DD-r2SCAN gives the W_Hf–V_O complex in baddeleyite-type HfO2 (in its lowest form at each charge) (remark: not checked against measurements) a transition level above valence band (+1/0) of 4.10 eV, a pressure coefficient of the transition level's height above the valence band (+1/0) of 11 meV/GPa and a pressure coefficient of the transition level's depth below the conduction band (+1/0) of -3 meV/GPa.